DFT (PBEsol) gives a neutral Si vacancy in SnGe2SiO8 (space group P2/m) (48-atom cell, from the pure elements) an E<sub>f</sub> of 13.9 eV. hybrid DFT (HSE06) gives a neutral Ga<sub>Sr</sub> center in AuGa<sub>2</sub>RhSr (space group P4/nmm) (30-atom cell, chemical potentials of the pure elements) (remark: doubtful: it includes the strain energy of another functional's geometry) an E<sub>f</sub> of 2.5 eV. hybrid DFT (HSE06) predicts that a neutral Va<sub>F</sub> center (site 1 of 2) in F<sub>4</sub>H<sub>4</sub>O<sub>2</sub>RbV (space group C2/c) (24-atom cell, chemical potentials of the pure elements) (remark: doubtful: it includes the strain energy of another functional's geometry) has an E<sub>f</sub> of 5.2 eV. BLYP predicts that a neutral Vac<sub>Ru</sub> center (14-fold site) in GeRu<sub>6</sub>Si<sub>5</sub> (space group Pmmm) (24-atom cell, chemical potentials of the pure elements) (remark: doubtful: it includes the strain energy of another functional's geometry) has an E<sub>f</sub> of 0.8 eV.